Computed values

Formula, System, Functional, Remark, Result
amorphous phase of In-Ga-Zn-O with 2:1:3 cation stoichiometry, hydroxyl's O at interstitial H (charge -1; with two electrons trapped on metals), HSE06 on r2SCAN geometries, such values missed their lab check; a learned potential made the glass; most sites may ionize in a larger cell; some sites aren't minima in HSE06; most sites include a lasting rearrangement of the glass; most sites are probably less stable than at charge +1, ¹⁷O C_Q magnitude (mean of 29 sites) 5.01 MHz; minimum magnitude of the ¹⁷O quadrupolar coupling constant C_Q over 29 sites 1.45 MHz; 29-site maximum of the magnitude of C_Q = eQV_zz/h for O-17 7.58 MHz; 1σ spread in the magnitude of C_Q(¹⁷O) across 29 sites 1.44 MHz; mean abs(C_Q) of ¹⁷O bonded to 2 In and 1 Zn (5 sites) 4.21 MHz; mean abs(C_Q) of ¹⁷O bonded to 1 In and 2 Zn (6 sites) 5.57 MHz
amorphous phase of In-Ga-Zn-O with 1:4:1 cation stoichiometry, O atom (of those within 4 Å) whose 1s level changes most at an O vacancy (charge +2), LAK on r2SCAN geometries, such values missed their lab check; a learned potential made the glass; most sites include a lasting rearrangement of the glass, "mean abs(C_Q) of ¹⁷O bonded to 1 Ga and 2 Zn (3 sites) 4.06 MHz; mean abs(C_Q) of ¹⁷O bonded to 2 In and 2 Ga (3 sites) 2.70 MHz; mean abs(C_Q) of ¹⁷O bonded to 1 In and 2 Ga (5 sites) 4.80 MHz; mean absolute value of C_Q(O-17) over the 3 sites bonded to 1 In, 1 Ga plus 1 Zn 5.08 MHz"
amorphous phase of In-Ga-Zn-O with 3:1:1 cation stoichiometry, O atom (of those within 4 Å) whose 1s level changes most at an O vacancy holding two H (charge 0), r²SCAN, such values missed their lab check; a learned potential made the glass; some sites aren't minima in HSE06; some sites include a lasting rearrangement of the glass, ¹⁷O C_Q magnitude (mean of 8 sites) 3.66 MHz; minimum magnitude of the ¹⁷O quadrupolar coupling constant C_Q over 8 sites 2.25 MHz; 8-site maximum of the magnitude of C_Q = eQV_zz/h for O-17 5.72 MHz; 1σ spread in the magnitude of C_Q(¹⁷O) across 8 sites 1.22 MHz
amorphous gallium-zinc oxide (1:5 Ga:Zn), O atom (of those within 4 Å) whose 1s level changes most at an O vacancy (charge +2), LAK on r2SCAN geometries, such values missed their lab check; a learned potential made the glass; some sites include a lasting rearrangement of the glass, "size of the quadrupole coupling C_Q of ¹⁷O, mean over the 3 sites where it's bonded to 3 Zn 3.18 MHz; size of the quadrupole coupling C_Q of ¹⁷O, mean over the 7 sites where it's bonded to 4 Zn 1.98 MHz"
amorphous In-Ga oxide (In:Ga = 1:1), O atom (of those within 4 Å) whose 1s level changes most at an O vacancy holding one H (charge +1), LAK on r2SCAN geometries, such values missed their lab check; a learned potential made the glass; some sites aren't minima in HSE06; some sites include a lasting rearrangement of the glass, "¹⁷O C_Q magnitude (mean of 24 sites) 3.77 MHz; minimum magnitude of the ¹⁷O quadrupolar coupling constant C_Q over 24 sites 1.07 MHz; 24-site maximum of the magnitude of C_Q = eQV_zz/h for O-17 6.25 MHz; 1σ spread in the magnitude of C_Q(¹⁷O) across 24 sites 1.54 MHz; size of the quadrupole coupling C_Q of ¹⁷O, mean over the 4 sites where it's bonded to 3 Ga 5.18 MHz; mean abs(C_Q) of ¹⁷O bonded to 2 In and 1 Ga (5 sites) 5.41 MHz"
amorphous phase of In-Ga-Zn-O with 1:1:2 cation stoichiometry, O atom (of those within 4 Å) whose 1s level changes most at interstitial H (charge -1), HSE06 on r2SCAN geometries, such values missed their lab check; a learned potential made the glass; some sites include a lasting rearrangement of the glass; most sites probably have a lower form, "¹⁷O C_Q magnitude (mean of 33 sites) 3.66 MHz; minimum magnitude of the ¹⁷O quadrupolar coupling constant C_Q over 33 sites 1.16 MHz; 33-site maximum of the magnitude of C_Q = eQV_zz/h for O-17 5.70 MHz; 1σ spread in the magnitude of C_Q(¹⁷O) across 33 sites 1.31 MHz; mean abs(C_Q) of ¹⁷O bonded to 2 In and 1 Ga (4 sites) 4.45 MHz; mean absolute value of C_Q(O-17) over the 3 sites bonded to 2 In, 1 Ga plus 1 Zn 2.51 MHz"
amorphous indium-gallium oxide (3:1 In:Ga), O atom (of those within 4 Å) whose 1s level changes most at an O vacancy (charge 0), HSE06 on r2SCAN geometries, such values missed their lab check; a learned potential made the glass; some sites may ionize in a larger cell; some sites aren't minima in HSE06; some sites include a lasting rearrangement of the glass, "mean abs(C_Q) of ¹⁷O bonded to 3 In and 1 Ga (3 sites) 2.23 MHz; size of the quadrupole coupling C_Q of ¹⁷O, mean over the 5 sites where it's bonded to 4 In 2.26 MHz; mean abs(C_Q) of ¹⁷O bonded to 1 In and 2 Ga (3 sites) 5.00 MHz"
amorphous Ga-Zn oxide (Ga:Zn = 2:1), O atom (of those within 4 Å) whose 1s level changes most at an O vacancy holding one H (charge +1), HSE06 on r2SCAN geometries, such values missed their lab check; a learned potential made the glass; some sites include a lasting rearrangement of the glass, ¹⁷O C_Q magnitude (mean of 25 sites) 5.14 MHz; minimum magnitude of the ¹⁷O quadrupolar coupling constant C_Q over 25 sites 2.53 MHz; 25-site maximum of the magnitude of C_Q = eQV_zz/h for O-17 6.65 MHz; 1σ spread in the magnitude of C_Q(¹⁷O) across 25 sites 1.16 MHz; mean abs(C_Q) of ¹⁷O bonded to 2 Ga and 1 Zn (7 sites) 5.60 MHz; mean abs(C_Q) of ¹⁷O bonded to 2 Ga and 2 Zn (3 sites) 2.87 MHz
amorphous phase of In-Ga-Zn-O with 2:1:1 cation stoichiometry, O atom (of those within 4 Å) whose 1s level changes most at an O vacancy holding one H (charge +1), HSE06 on r2SCAN geometries, such values missed their lab check; a learned potential made the glass; some sites include a lasting rearrangement of the glass, mean abs(C_Q) of ¹⁷O bonded to 3 In and 1 Ga (5 sites) 2.38 MHz
amorphous Ga-Zn oxide (Ga:Zn = 1:1), O atom (of those within 4 Å) whose 1s level changes most at an O vacancy holding one H (charge -1; with two electrons trapped on metals), LAK on r2SCAN geometries, such values missed their lab check; a learned potential made the glass; some sites may ionize in a larger cell; some sites aren't minima in HSE06; some sites include a lasting rearrangement of the glass, "size of the quadrupole coupling C_Q of ¹⁷O, mean over the 3 sites where it's bonded to 3 Ga 4.67 MHz; mean abs(C_Q) of ¹⁷O bonded to 1 Ga and 2 Zn (7 sites) 4.42 MHz"
amorphous indium-gallium oxide (2:1 In:Ga), O atom (of those within 4 Å) whose 1s level changes most at an O vacancy holding one H (charge +1), r²SCAN, such values missed their lab check; a learned potential made the glass; some sites aren't minima in HSE06; some sites include a lasting rearrangement of the glass, "mean abs(C_Q) of ¹⁷O bonded to 3 In and 1 Ga (8 sites) 2.65 MHz; size of the quadrupole coupling C_Q of ¹⁷O, mean over the 3 sites where it's bonded to 4 In 2.57 MHz"
amorphous indium-gallium oxide (1:2 In:Ga), O atom (of those within 4 Å) whose 1s level changes most at an O vacancy holding two H (charge 0), HSE06 on r2SCAN geometries, such values missed their lab check; a learned potential made the glass; some sites include a lasting rearrangement of the glass, ¹⁷O C_Q magnitude (mean of 8 sites) 4.43 MHz; minimum magnitude of the ¹⁷O quadrupolar coupling constant C_Q over 8 sites 2.51 MHz; 8-site maximum of the magnitude of C_Q = eQV_zz/h for O-17 6.09 MHz; 1σ spread in the magnitude of C_Q(¹⁷O) across 8 sites 1.26 MHz